Computed values

Task: estimate the r2SCAN meta-GGA result for C3Ta2Y (P-3m1).
Answer: density 10.86 g/cm³, E_hull (compound itself excluded from the hull) -10 meV atom⁻¹, atomization energy per atom 7.79 eV/atom and DOS at the Fermi level 0.25 per eV per atom

Q: What does r2SCAN+rVV10 give for AsAu3S3 (R3c)?
A: The density is 8.46 g/cm³, the E_hull (compound itself excluded from the hull) is 15 meV atom⁻¹ and the atomization energy per atom is 3.48 eV/atom.

Task: estimate the r2SCAN meta-GGA result for Y2Cu3Zn12Si2 (R-3m).
Answer: density 7.09 g/cm³, atomization energy per atom 2.73 eV/atom and DOS at the Fermi level 0.174 per eV per atom

Task: estimate the r2SCAN meta-GGA result for BiRa4Sn (I4mm).
Answer: density 6.80 g/cm³, E_hull (compound itself excluded from the hull) 77 meV atom⁻¹, atomization energy per atom 2.58 eV/atom and DOS at the Fermi level 0.39 per eV per atom

Q: What does r2SCAN+rVV10 give for GaNbSn2 (I-42d)?
A: The density is 7.55 g/cm³, the E_hull (compound itself excluded from the hull) is 616 meV atom⁻¹, the atomization energy per atom is 3.75 eV/atom and the DOS at the Fermi level is 0.70 per eV per atom.

Task: estimate the r2SCAN meta-GGA result for LiMgN4WY (Pna21).
Answer: density 5.41 g/cm³ and atomization energy per atom 5.50 eV/atom

Task: estimate the r2SCAN meta-GGA result for As2Ni4Pa (P42/mnm).
Answer: density 10.41 g/cm³, E_hull (compound itself excluded from the hull) -6 meV atom⁻¹, atomization energy per atom 4.94 eV/atom and DOS at the Fermi level 0.61 per eV per atom

Task: estimate the r2SCAN meta-GGA result for In3MgN6SnY (P21).
Answer: density 5.92 g/cm³, E_hull (compound itself excluded from the hull) 52 meV atom⁻¹ and atomization energy per atom 4.24 eV/atom

Q: What does r2SCAN meta-GGA give for Ag2GeSe2Te (Cmc21)?
A: The density is 5.75 g/cm³, the E_hull (compound itself excluded from the hull) is 26 meV atom⁻¹ and the atomization energy per atom is 3.01 eV/atom.

Experimentally, CoGdO3 (perovskite, Pnma) has a density of 8.397 g/cm³ (from unit-cell volume).
Q: What does r2SCAN meta-GGA give for CoGdO3 (R-3c)?
A: The density is 8.43 g/cm³, the E_hull (compound itself excluded from the hull) is 26 meV atom⁻¹ and the atomization energy per atom is 5.97 eV/atom.

Q: What does r2SCAN+U give for O4PtV (I41md)?
A: The density is 8.29 g/cm³ and the E_hull (compound itself excluded from the hull) is -4 meV atom⁻¹.

Q: What does r2SCAN+rVV10 give for Li5Te4I (I4/mmm)?
A: The density is 4.68 g/cm³, the E_hull (compound itself excluded from the hull) is 270 meV atom⁻¹, the atomization energy per atom is 2.67 eV/atom and the DOS at the Fermi level is 0.64 per eV per atom.

Task: estimate the r2SCAN meta-GGA result for O7Pb2Ta2 (Cmc21).
Answer: density 9.48 g/cm³ and atomization energy per atom 6.26 eV/atom

Q: What does r2SCAN meta-GGA give for O2Ta3 (P4/mmm)?
A: The density is 13.21 g/cm³, the E_hull (compound itself excluded from the hull) is 268 meV atom⁻¹, the atomization energy per atom is 7.39 eV/atom and the DOS at the Fermi level is 0.52 per eV per atom.

Q: What does DFT (PBEsol) give for Sc5Si9 (Amm2)?
A: The density is 3.44 g/cm³ and the DOS at the Fermi level is 0.35 per eV per atom.

Q: What does r2SCAN meta-GGA give for B6CaCoFe (Imm2)?
A: The density is 4.58 g/cm³, the E_hull (compound itself excluded from the hull) is 67 meV atom⁻¹, the atomization energy per atom is 5.75 eV/atom and the DOS at the Fermi level is 0.17 per eV per atom.